Simulation summary

Compound  Symmetry  Functional  Extinction ratio of the wire grid at 193 nm [dB]  Wire-grid transmittance T at λ = 193 nm [%]
orthorhombic Na$_{2}$UO$_{4}$ (sodium uranium oxide)  Pbam  Meep, on r2SCAN with the gap of HSE06  14.8  41
orthorhombic Cr$_{2}$B$_{3}$ (chromium boride)  Cmcm  Meep, on r2SCAN  23.4  29